DFT results

We ran rev-vdW-DF2 on H2O2 adsorbed on Rh(111) precovered with 1.9 (Cp) per nm² (1.57 nm² cell) and found that its Bader net charge Q_ads is -0.10 e, its change in surface work function after adsorption is 0.15 eV and its maximum harmonic vibrational wavenumber of the adsorbate is 3337 cm^-1.
When a short-circuited W(110)/HfO2(001)/W(110) capacitor with a polar Pca2_1 film (8 cation planes thick, bcc W strained to fit the film, abrupt single-domain model, polarization counted from cubic fluorite, with 1 O added for each outermost cation at its top interface, at the bottom electrode) is calculated with LDA on r2SCAN+rVV10 geometries (remark: the same calculation in r2SCAN+rVV10 missed its lab check; includes any change in the interface's bonding), the n-type Schottky barrier for P away from the electrode relative to P toward it is -0.50 eV.
We ran r2SCAN+rVV10 on a Pt_i center in cubic ordered InAs0.25P0.75 [P-43m] (an ordered alloy) (remark: the spin is unsure; a lower state may be missing) and found that its number of unpaired electrons in the +1 charge state is 1, its number of unpaired electrons in the 0 charge state is 0.0 and its Pt local moment for q = +1 (PAW sphere) is 0.24 μB.
When the reaction HF(g) → HF(surface, split or whole) on rearranged configuration of clean monoclinic ZrO2(001) after HF adsorption at 11.2 molecules/nm² (1.07 nm² cell) is calculated with (RPA+rSE)@PBEsol//r2SCAN+rVV10 (remark: not checked against measurements; a rebuilt layer, which a real surface needn't reach; rSE may overbind here), the cumulative average reaction energy up to this coverage, starting from zero is -1.78 eV.